Calculated properties

Task: estimate the DFT-PBEsol result for Mg3SeTe2 (C222).
Answer: hole effective mass mh* harmonically averaged over directions 0.519 mₑ